{"formula": "Rb8WMo8Sb6TeO48", "sg": "C2", "xc": "r2SCAN meta-GGA", "density [g/cm³]": 4.86, "energy above competing phases [meV/atom]": 21, "cohesive energy [eV/atom]": 4.91}
{"formula": "Cu5Zr12N18", "sg": "P-62m", "xc": "r2SCAN meta-GGA", "density [g/cm³]": 5.82, "energy above competing phases [meV/atom]": 92, "cohesive energy [eV/atom]": 6.32, "states at Fermi level [per eV per atom]": 0.39}
{"formula": "LiBiSe2", "sg": "Fd-3m", "xc": "r2SCAN+rVV10", "density [g/cm³]": 6.48, "energy above competing phases [meV/atom]": -22, "cohesive energy [eV/atom]": 3.21}
{"formula": "B2 HfCo", "sg": "Pm-3m", "xc": "r2SCAN meta-GGA", "density [g/cm³]": 12.39, "cohesive energy [eV/atom]": 5.96, "states at Fermi level [per eV per atom]": 0.378}
{"formula": "SrLa2ZnO5", "sg": "I4/mcm", "xc": "r2SCAN meta-GGA", "density [g/cm³]": 6.36, "energy above competing phases [meV/atom]": 36, "cohesive energy [eV/atom]": 5.86}
{"formula": "InVI3", "sg": "P63/mmc", "xc": "r2SCAN+rVV10", "density [g/cm³]": 5.18, "energy above competing phases [meV/atom]": 78, "cohesive energy [eV/atom]": 3.01}
{"formula": "Ba7Ca16BeBr48", "sg": "Cm", "xc": "r2SCAN0", "density [g/cm³]": 3.43, "energy above competing phases [meV/atom]": 40}
{"formula": "Fe2Co3", "sg": "I4/mmm", "xc": "r2SCAN meta-GGA", "density [g/cm³]": 8.48, "energy above competing phases [meV/atom]": 0, "cohesive energy [eV/atom]": 4.88, "states at Fermi level [per eV per atom]": 0.42}
{"formula": "Si6Se", "sg": "I-4m2", "xc": "r2SCAN+rVV10", "density [g/cm³]": 2.78, "energy above competing phases [meV/atom]": 35, "cohesive energy [eV/atom]": 4.59}
{"formula": "BaTeSe3", "sg": "Pnma", "xc": "r2SCAN+rVV10", "density [g/cm³]": 5.57, "energy above competing phases [meV/atom]": 94, "cohesive energy [eV/atom]": 3.51, "states at Fermi level [per eV per atom]": 0.06}
{"formula": "LaLuO2", "sg": "R-3m", "xc": "r2SCAN meta-GGA", "density [g/cm³]": 9.54, "energy above competing phases [meV/atom]": 65, "cohesive energy [eV/atom]": 6.61, "states at Fermi level [per eV per atom]": 0.16}
{"formula": "Cs2Cu3InTe4", "sg": "Ibam", "xc": "r2SCAN+rVV10", "density [g/cm³]": 6.02, "energy above competing phases [meV/atom]": 49, "cohesive energy [eV/atom]": 3.24}
{"formula": "MoAs23Te12Se24", "sg": "P1", "xc": "r2SCAN+rVV10", "density [g/cm³]": 5.59, "energy above competing phases [meV/atom]": 21, "cohesive energy [eV/atom]": 2.96}
{"formula": "Hf2Sb", "sg": "I4/mmm", "xc": "GGA-PBEsol", "density [g/cm³]": 12.40, "energy above competing phases [meV/atom]": 18, "states at Fermi level [per eV per atom]": 0.64}
{"formula": "LaEuNi4", "sg": "F-43m", "xc": "r2SCAN meta-GGA", "density [g/cm³]": 9.16, "cohesive energy [eV/atom]": 4.33, "states at Fermi level [per eV per atom]": 0.862}
{"formula": "Ni3GaGe2Si3", "sg": "Imm2", "xc": "revTPSS", "density [g/cm³]": 6.33, "states at Fermi level [per eV per atom]": 0.26}
{"formula": "Na3Al2V3O12", "sg": "Ia-3d", "xc": "r2SCAN+U", "density [g/cm³]": 3.51, "energy above competing phases [meV/atom]": -16}
{"formula": "YHf3N4", "sg": "P63/mmc", "xc": "r2SCAN meta-GGA", "density [g/cm³]": 11.55, "energy above competing phases [meV/atom]": 39, "cohesive energy [eV/atom]": 7.20, "states at Fermi level [per eV per atom]": 0.28}
{"formula": "Li2PbTeO6", "sg": "R-3", "xc": "r2SCAN+rVV10", "density [g/cm³]": 6.68, "energy above competing phases [meV/atom]": 19, "cohesive energy [eV/atom]": 4.08}
{"formula": "Cs2HgSnS4", "sg": "P-1", "xc": "r2SCAN+rVV10", "density [g/cm³]": 4.44, "energy above competing phases [meV/atom]": 61, "cohesive energy [eV/atom]": 3.13}
{"formula": "Re4TcC3", "sg": "P3m1", "xc": "r2SCAN meta-GGA", "density [g/cm³]": 16.47, "energy above competing phases [meV/atom]": 38, "cohesive energy [eV/atom]": 7.45, "states at Fermi level [per eV per atom]": 0.24}
{"formula": "La7Pt4Sn2", "sg": "I4cm", "xc": "r2SCAN meta-GGA", "density [g/cm³]": 8.89, "cohesive energy [eV/atom]": 5.42, "states at Fermi level [per eV per atom]": 0.735}
{"formula": "ScHfCN", "sg": "P4/nmm", "xc": "r2SCAN meta-GGA", "density [g/cm³]": 8.64, "energy above competing phases [meV/atom]": 31, "cohesive energy [eV/atom]": 7.30, "states at Fermi level [per eV per atom]": 0.07}
{"formula": "RbSc15O4", "sg": "P63/mmc", "xc": "r2SCAN meta-GGA", "density [g/cm³]": 3.43, "energy above competing phases [meV/atom]": 68, "cohesive energy [eV/atom]": 4.84, "states at Fermi level [per eV per atom]": 0.51}